hydroxylated monoclinic HfO2(-111), with 2.3 terminal OH and 2.3 bridging OH per nm², N atom (bonded to 2 C and Hf, and to Hf of the surface; one of 2 alike) of intact adsorbed Hf(NEtMe)4, coverage 0.76 per nm²; HSE06 ΔSCF on r²SCAN+rVV10 geometries (remark: not checked against measurements); N 1s binding energy shift vs. N bound to 2 C and Hf in gaseous TEMAH: -0.11 eV
a 4-atom Mn cluster on bare TaC(100), lowest flat-lying form; r²SCAN+rVV10; shortest Mn-Mn distance in the cluster: 2.74 Å; shortest adsorbate–C(surface) distance: 2.04 Å; net atomic charge summed over the cluster, Bader method: 1.09 e; cluster net spin magnetic moment from Hirshfeld analysis: 0.0 μB; adhesion energy relative to the free cluster frozen in its supported geometry (positive = bound): 8.94 eV
O vacancy with added Cl near the HfO$_{2}$/Si(001) interface, 0.3 Å into the amorphous HfO2 from interface 1, the upper (001) face of Si against HfO2; HSE06 hybrid DFT (remark: one site in one model; shallow levels aren't counted; the defect moves or rebonds away from this site; includes a wider rearrangement of the stack); charge state stable for all Fermi levels in the Si band gap: 1 e
wurtzite GaN with 8.33% Li and 16.7% Ti on the cation sublattice, stress-free, one quasi-random Ga36Ti8Li4N48 cell, single domain; DFT-LDA (remark: not checked against measurements); stress-form piezoelectric constant (e33): 1.15 C m⁻²; stress-form piezoelectric constant (e31): -0.38 C m⁻²; stress-form piezoelectric constant (e15): -0.23 C m⁻²; clamped-film piezoelectric coefficient e$_{31}$,f: -0.80 C m⁻²